First-principles data

crystal	system	method	remark	surface energy (mean of both faces) [J m⁻²]	energy measured from that of the bulk P21/c monoclinic structure [meV per cation]	absolute electrostatic potential energy difference between the vacuum regions on either side of the slab [eV]
unsupported 6-cation-layer Hf₀.₅Zr₀.₅O₂ (100) slab cleaved from the centrosymmetric orthorhombic Pbcn phase	indexed on a 4.9 × 5.7 × 5.2 Å cell, Hf and Zr in alternate planes, bare	r2SCAN on r2SCAN+rVV10 geometries	not checked against measurements; it may have no barrier to the lower form; only metastable	2.04	735.3	0.00